1. TaNiGa (space group Cmcm), -3% biaxial strain in the (010) plane: DFT-r2SCAN unit-cell parameter a 3.848 Å, cell length b 11.38 Å, c-axis lattice parameter 3.802 Å, mass density 12.34 g/cc, mean nearest-neighbor separation 2.509 Å, minimum first-shell distance around Ta 2.579 Å
2. Fe5Hg (space group Cmmm): DFT-PBEsol mean density of states in a window of roughly ±0.2 eV centred on E_F 0.747 states/eV per atom, DOS spin polarization near E_F -31.56 %, maximum atom-resolved spin moment 2.561 μ_B
3. Au5Cu3 (space group P4/mmm): MACE-MPA-0 (machine-learned potential) shear modulus (VRH average) 28.02 GPa, Young's modulus (Voigt–Reuss–Hill average) 78.48 GPa, elastic constant C11 166.1 GPa, elastic constant C12 107.5 GPa, elastic constant C13 123.5 GPa, elastic constant C33 141.8 GPa
4. IrF4 (space group Fdd2), (100) plane strained biaxially by +1%, remaining dimensions unchanged: DFT-PBEsol mean density of states in a window of roughly ±0.2 eV centred on E_F 0.703 states/eV per atom, DOS spin polarization near E_F -89.42 %, maximum atom-resolved spin moment 0.658 μ_B, strain energy E_s -0.049 meV/atom, mean in-plane stress σ_∥ (positive = tensile) 0.886 GPa
5. YZrSbO6 (space group P312): SevenNet-l3i5 (machine-learned potential) (remark: without LO-TO splitting) highest optical phonon frequency at Γ 622 cm⁻¹
6. Nb2GaCl6 (space group C2/m): rev-vdW-DF2 atomic volume 23.1 Å^3/atom
7. Sc6O (space group P-31m), -3.6% biaxial strain in the (0001) plane: DFT-PBEsol atomic volume 19.2 Å^3/atom
8. CdF2 (space group Pnma), on the lattice of CaF2: DFT-PBEsol calculated VBM–CBM gap 2.71 eV [experimental value: unstrained CdF2 (Fm-3m): band gap = 8.0 eV (approximate value)]
9. BaSr2Bi2O6 (space group I4/mmm): DFT-r2SCAN E_f -2.14 eV per atom
10. Ag2MgSiO4 (space group I-4), at p = 2 GPa: DFT-HSE06 (remark: doubtful) harmonic mean of the directional hole effective masses 2.158 mₑ
11. MoPt3Cu2 (space group P4/mmm), (001)-plane biaxial strain: +1%: DFT-r2SCAN atomic volume 14.1 Å^3/atom
12. TiNbS (space group P4/nmm): GFN1-xTB (tight binding) (remark: doubtful: it relaxed to a cell whose proportions differ from the given one's by over 8%) elastic constant C33 245.8 GPa, elastic constant C44 67.52 GPa, Poisson's ratio (Voigt–Reuss–Hill average) 0.240
13. Mn3Pt2PdNi6 (space group Pmm2): DFT-PBEsol magnetic moment per atom 1.18 μB/atom
14. Sr4CdS5 (space group I4/mmm): PET-OMat-S (machine-learned potential) compression modulus 50 GPa
15. Ta4Ti5 (space group I4/mmm): DFT-HSE06 E_f 0.15 eV per atom
16. Nb8Cd (space group I4/mmm): DFT-r2SCAN mean density of states in a window of roughly ±0.2 eV centred on E_F 0.995 states/eV per atom
17. Cu2Al3 (space group P-3m1), +1.6% [1-100] uniaxial strain: SCAN mean density of states in a window of roughly ±0.2 eV centred on E_F 0.244 states/eV per atom
18. Ca2CoZnO2S2 (space group P3m1): B3PW91 maximum atom-resolved spin moment 2.539 μ_B, median of the energy distribution of optical transitions 9.619 eV
19. HfZrMoS6 (space group P-31c): vdW-DF-cx (remark: doubtful: it includes the strain energy of another functional's geometry) E_f -1.42 eV per atom
20. Co2Fe5Pd3 (space group P2/m): DFT-HSE06 magnetic moment per atom 2.16 μB/atom
21. Sr7In3O2 (space group Cmmm), +2% uniaxial strain along [100], other dimensions held: MACE-MPA-0 (machine-learned potential) strain energy E_s 2.015 meV/atom, tension-positive uniaxial stress 1.088 GPa
22. BaLaO6I (space group P312): DFT-PBEsol harmonic mean of the directional hole effective masses 1.386 mₑ
23. ordered Hf0.5Zr0.5MoN2 (space group P3m1): mBEEF mean density of states in a window of roughly ±0.2 eV centred on E_F 0.405 states/eV per atom
24. Bi3InS6 (space group R3m): r2SCAN+D3(BJ) unit-cell parameter a 3.957 Å, c-axis lattice parameter 55.54 Å, mass density 6.179 g/cc, mean nearest-neighbor separation 2.717 Å, minimum first-shell distance around In 2.554 Å, maximum distance from In to its first-shell neighbors 2.845 Å